Q: What does transition-state theory on r2SCAN+rVV10 give for AlCl3 adsorbed on a full inhibitor layer of (dimethylamino)trimethylsilane (bound by SiMe3(NMe2) + H* → SiC3H9* + C2H7N; 2.8 per nm²) on amorphous SiO2 with 4.1×10¹⁴ OH/cm² (1.45 nm² surface unit cell) (remark: not checked against measurements; one patch of a glass that a learned potential made; the slab has a lower form; with estimated vibrations)?
A: The Arrhenius activation energy of molecular desorption (250 °C) is 0.81 eV, the log10 of the prefactor of molecular desorption in s⁻¹ (250 °C) is 17.5, the log10 of the rate constant of molecular desorption in s⁻¹ (150 °C) is 7.8, the log10 of the rate constant of molecular desorption in s⁻¹ (250 °C) is 9.7 and the log10 of the rate constant of molecular desorption in s⁻¹ (350 °C) is 10.9.